Computed values

r2SCAN+rVV10 predicts that wurtzite Al0.67Sc0.33N co-doped with Be on 8.33% of cation sites and O on 8.33% of anion sites (unstressed, one Al28Sc16Be4N44O4 SQS, uniform polarity inversion across the flat-layer hexagonal state) has a VTS per cation of 21.57 Å3, a c/a ratio at the transition state of 1.292 and a calculated band gap (at the transition state) of 2.00 eV. r2SCAN+rVV10 predicts that wurtzite Al0.67Sc0.33N co-doped with Mg on 8.33% of cation sites and O on 8.33% of anion sites (fully relaxed Al28Sc16Mg4N44O4 supercell, one special quasi-random structure) has an average volume per cation of 23.20 Å3, an axial ratio of 1.502 and a ū (cell-averaged internal parameter) of 0.4028. r2SCAN+rVV10 gives AlN (wurtzite), In content 33.3% of cation sites (Al32In16N48 SQS (one configuration), (0001) film strained biaxially by +3%, homogeneous +P to -P or reverse switching through the layered hexagonal structure) a VTS per cation of 22.45 Å3, a c/a ratio at the transition state of 1.393 and a calculated band gap (at the transition state) of 2.02 eV. r2SCAN+rVV10 gives rock-salt Ga0.75Sc0.25N doped with 2.08 at.% In (cation basis) (fully relaxed Ga35Sc12InN48 supercell, one special quasi-random structure) an average volume per cation of 19.87 Å3. r2SCAN+rVV10 predicts that polar orthorhombic (Pca21) HfO2 with uncompensated vacancies on 1.56% of the O sites ((001) film at +2% biaxial strain, Hf32O63 cell, uniform polarization reversal with the polar and spacer layers swapping roles) has a VTS per cation of 34.21 Å3 and a calculated band gap (at the transition state) of 1.91 eV. r2SCAN+rVV10 gives wurtzite Zn0.67Mg0.33O with Na on 4.17% of the cation sites and compensating vacancies on 2.08% of the O sites (stress-free, one quasi-random Zn30Mg16Na2O47 cell, uniform polarization reversal through the layered hexagonal structure) a VTS per cation of 22.90 Å3, a c/a ratio at the transition state of 1.356 and a calculated band gap (at the transition state) of 1.89 eV. r2SCAN+rVV10 predicts that antipolar orthorhombic (Pbca) ZrO2 with Ge on 6.25% of the cation sites (clamped to the polar phase's (111) plane at -3% biaxial strain, in its own lowest orientation, one quasi-random Zr30Ge2O64 cell) has an average volume per cation of 32.40 Å3 and a mean of the two in-plane normal stresses (positive in tension) of -10.0 GPa. r2SCAN+rVV10 gives polar orthorhombic (Pca21) Hf0.5Zr0.5O2 with Gd on 6.25% of the cation sites and compensating vacancies on 1.56% of the O sites ((001) film at 0% biaxial strain, one quasi-random Hf15Zr15Gd2O63 cell, uniform polarization reversal with oxygen crossing the cation planes, through Pbcm) (remark: 4f levels left out) a VTS per cation of 33.25 Å3 and a calculated band gap (at the transition state) of 3.87 eV. r2SCAN+rVV10 predicts that wurtzite GaN with Sc on 33.3% of the cation sites ((0001) film at +1% biaxial strain, one quasi-random Ga32Sc16N48 cell) has an average volume per cation of 24.68 Å3, an axial ratio of 1.541, a ū (cell-averaged internal parameter) of 0.3913 and a mean of the two in-plane normal stresses (positive in tension) of 2.8 GPa. r2SCAN+rVV10 gives layered hexagonal phase of AlN with a scandium cation fraction of 41.7%, constrained to stay flat (in-plane lattice fixed to that of wurtzite (0001) at +3% biaxial strain, one Al28Sc20N48 special quasirandom structure) an average volume per cation of 21.96 Å3, an axial ratio of 1.282 and a mean of the two in-plane normal stresses (positive in tension) of -7.1 GPa. r2SCAN+rVV10 gives the polar Pca2₁ phase of Hf0.5Zr0.5O2 with 6.25 cat.% Sr and compensating vacancies on 3.12% of O sites ((111) film, equibiaxial strain -2%, one SQS realization, cell contents Hf15Zr15Sr2O62) an average volume per cation of 33.41 Å3, an average anion off-centering along the polar direction, relative to the fluorite sites of 0.269 Å and a mean of the two in-plane normal stresses (positive in tension) of -7.0 GPa. r2SCAN+rVV10 gives wurtzite Al0.67Sc0.33N with Be on 12.5% of the cation sites and compensating vacancies on 4.17% of the N sites (stress-free, one quasi-random Al26Sc16Be6N46 cell) an average volume per cation of 22.50 Å3, an axial ratio of 1.484 and a ū (cell-averaged internal parameter) of 0.4147. r2SCAN+rVV10 gives GaN:Si with compensating cation vacancies, layered hexagonal with the layers fixed flat, cation-site fractions 6.25% Si and 2.08% vacant (fully relaxed Ga44Si3N48 supercell, one special quasi-random structure) an average volume per cation of 21.90 Å3 and an axial ratio of 1.438. r2SCAN+rVV10 predicts that wurtzite Al0.75Sc0.25N co-doped with Zn on 8.33% of cation sites and O on 8.33% of anion sites (fully relaxed Al32Sc12Zn4N44O4 supercell, one special quasi-random structure) has an average volume per cation of 22.62 Å3, an axial ratio of 1.554 and a ū (cell-averaged internal parameter) of 0.3912. r2SCAN+rVV10 gives polar orthorhombic (Pca21) ZrO2 ((111) film at +1% biaxial strain, uniform polarization reversal with oxygen crossing the cation planes, through Pbcm) a VTS per cation of 33.66 Å3 and a calculated band gap (at the transition state) of 4.48 eV. r2SCAN+rVV10 predicts that cation–anion co-doped tetragonal HfO2 (P42/nmc) with Al on 12.5% of cation sites and F on 6.25% of anion sites (fully relaxed Hf28Al4O60F4 supercell, one special quasi-random structure) (remark: the tetragonal cell is distorted, and is tetragonal only on average) has an average volume per cation of 32.70 Å3. r2SCAN+rVV10 predicts that Al0.75Sc0.25N (wurtzite), Ga content 8.33% of cation sites (Al32Sc12Ga4N48 SQS (one configuration), (0001) film strained biaxially by +2%, homogeneous +P to -P or reverse switching through the layered hexagonal structure) has a VTS per cation of 20.67 Å3, a c/a ratio at the transition state of 1.343 and a calculated band gap (at the transition state) of 2.13 eV. r2SCAN+rVV10 gives ZnO (wurtzite), Ca content 8.33% of cation sites ((0001) film, equibiaxial strain +2%, one SQS realization, cell contents Zn44Ca4O48) an average volume per cation of 24.46 Å3, an axial ratio of 1.521, a ū (cell-averaged internal parameter) of 0.3964 and a mean of the two in-plane normal stresses (positive in tension) of 3.6 GPa. r2SCAN+rVV10 gives Gd,Si-codoped polar orthorhombic (Pca2_1) Hf0.5Zr0.5O2 with Gd on 6.25% and Si on 3.12% of the cation sites and compensating vacancies on 1.56% of the O sites (zero stress, single Zr15Hf14Gd2SiO63 SQS, lowest-energy unconstrained switching path found, 32 f.u. reversed) (remark: 4f levels left out) a VTS per cation of 34.00 Å3 and a calculated band gap (at the transition state) of 4.44 eV. r2SCAN+rVV10 predicts that polar orthorhombic (Pca21) HfO2 ((101) thin film, -1% biaxial misfit strain, collective polarization reversal with O²⁻ moving across the cation layers, via space group Pbcm) has a VTS per cation of 32.18 Å3 and a calculated band gap (at the transition state) of 4.95 eV. r2SCAN+rVV10 gives AlN in the NaCl (B1) structure containing 33.3% magnesium and 16.7% tantalum on the metal sites (fully relaxed Al24Mg16Ta8N48 supercell, one special quasi-random structure) an average volume per cation of 18.68 Å3. r2SCAN+rVV10 predicts that wurtzite AlN with La on 8.33% of the cation sites, with the dopants filling whole columns along c (stress-free, Al44La4N48 cell, uniform polarization reversal through the layered hexagonal structure) has a VTS per cation of 21.25 Å3, a c/a ratio at the transition state of 1.262 and a calculated band gap (at the transition state) of 2.55 eV. r2SCAN+rVV10 gives Al0.83Sc0.17N (wurtzite), La content 2.08% of cation sites (fully relaxed Al39Sc8LaN48 supercell, one special quasi-random structure) an average volume per cation of 22.26 Å3, an axial ratio of 1.578 and a ū (cell-averaged internal parameter) of 0.3861. r2SCAN+rVV10 predicts that AlN (wurtzite), Sc content 50% of cation sites ((0001) film, equibiaxial strain -1%, one SQS realization, cell contents Al24Sc24N48) has an average volume per cation of 23.93 Å3, an axial ratio of 1.469, a ū (cell-averaged internal parameter) of 0.4096 and a mean of the two in-plane normal stresses (positive in tension) of -1.4 GPa. r2SCAN+rVV10 gives the polar Pca2₁ phase of HfO2 with 9.38 cat.% Co and compensating vacancies on 4.69% of O sites (stress-free, one Hf29Co3O61 SQS, homogeneous ferroelectric reversal along the tetragonal-mediated path) a VTS per cation of 32.87 Å3 and a calculated band gap (at the transition state) of 1.29 eV. r2SCAN+rVV10 predicts that Ti-doped polar orthorhombic ZrO2 (Pca2₁) with Ti on 12.5% of cation sites (stress-free, one Zr28Ti4O64 SQS, homogeneous ferroelectric reversal along the tetragonal-mediated path) has a VTS per cation of 33.59 Å3 and a calculated band gap (at the transition state) of 3.42 eV. r2SCAN+rVV10 predicts that Sr:ZrO2 in the antipolar Pbca phase, 3.12 cation% Sr, with compensating V_O on 1.56% of O sites (on a (111) polar-phase template at +1% epitaxial strain, in its own energetically favored orientation, one Zr31SrO63 quasirandom configuration) has an average volume per cation of 34.48 Å3 and a mean of the two in-plane normal stresses (positive in tension) of 4.3 GPa. r2SCAN+rVV10 predicts that rock-salt Al0.67Sc0.33N doped with 4.17 at.% Lu (cation basis) (fully relaxed Al30Sc16Lu2N48 supercell, one special quasi-random structure) has an average volume per cation of 19.16 Å3. r2SCAN+rVV10 predicts that tetragonal (P42/nmc) Hf0.5Zr0.5O2 with Sc on 6.25% of the cation sites and compensating vacancies on 1.56% of the O sites (clamped to the polar phase's (001) plane at -1% biaxial strain, in its own lowest orientation, one quasi-random Hf15Zr15Sc2O63 cell) has an average volume per cation of 32.87 Å3 and a mean of the two in-plane normal stresses (positive in tension) of -2.8 GPa. r2SCAN+rVV10 gives wurtzite GaN with Sc on 50% of the cation sites ((0001) film at -2% biaxial strain, one quasi-random Ga24Sc24N48 cell, uniform polarization reversal through the layered hexagonal structure) a VTS per cation of 22.96 Å3, a c/a ratio at the transition state of 1.455 and a calculated band gap (at the transition state) of 1.93 eV. r2SCAN+rVV10 gives tetragonal (P42/nmc) HfO2 with Sc on 6.25% of the cation sites and compensating vacancies on 1.56% of the O sites (clamped to the polar phase's (111) plane at +2% biaxial strain, in its own lowest orientation, one quasi-random Hf30Sc2O63 cell) (remark: the tetragonal cell is distorted, and is tetragonal only on average) an average volume per cation of 33.43 Å3 and a mean of the two in-plane normal stresses (positive in tension) of 1.4 GPa. r2SCAN+rVV10 gives wurtzite-type Zn0.67Mg0.33O containing 8.33 at.% substitutional selenium on an anion basis (fully relaxed Zn32Mg16O44Se4 supercell, one special quasi-random structure) an average volume per cation of 24.77 Å3, an axial ratio of 1.598 and a ū (cell-averaged internal parameter) of 0.3822.